First-principles data

Task: estimate the PBEsol result for BaS2 [#139] (remark: doubtful).
Answer: static dielectric constant 15.0

Task: estimate the r2SCAN result for Rh3Pd [#139].
Answer: lattice parameter a 3.822 Å, lattice constant c 7.661 Å, ρ_calc 12.32 g/cm³ and mean nearest-neighbour (NN) spacing 2.703 Å

Task: estimate the PBEsol result for AlAgCu2 [#99].
Answer: E_f -0.08 eV/atom

Task: estimate the PBEsol result for LaSc3S4 [#221].
Answer: DOS near E_F (about ±0.4 eV) 0.606 states/eV per atom, Hill shear modulus 45.43 GPa, E_VRH 118.2 GPa, maximum zone-centre phonon frequency ω_max of the modelled cell 384.4 1/cm, mixing energy relative to ScS and LaS in the Fm-3m structure 158.2 meV per atom and VRH Poisson's ratio 0.300

Q: What does SevenNet-0 (machine-learned potential) give for Hf3Ge3N8 [R-3m] (-3% biaxial strain in the (11-20) plane)?
A: The volume per atom is 11.5 Å^3/atom.

Task: estimate the r2SCAN+rVV10 result for Cu2FeBr4 [#121].
Answer: maximum site-projected spin moment 3.455 Bohr magnetons

Q: What does HISS give for Mg2ScWS6 [#146] (remark: doubtful: the run may have ended in a false, metastable or unconverged electronic or spin state)?
A: The DOS near E_F (about ±0.4 eV) is 0.336 states/eV per atom.

Q: What does PBEsol give for K3Sc3Te5Se [#8]?
A: The bulk elastic modulus is 34 GPa.

Task: estimate the r2SCAN+D3(BJ) result for GeSbSe3 [R-3] (remark: without LO-TO splitting).
Answer: highest Γ-point phonon frequency 324 1/cm

Q: What does SevenNet-l3i5 (machine-learned potential) give for Ca2LaBiO6 [#148]?
A: The bulk elastic modulus is 99 GPa.

Q: What does PBEsol give for Ta4Pd5Au [#65]?
A: The E_f is -0.30 eV/atom.

Task: estimate the PBEsol result for Fe3CoMn2 [#123] (at p = 2.5 GPa) (remark: doubtful; without LO-TO splitting).
Answer: highest Γ-point phonon frequency 284 1/cm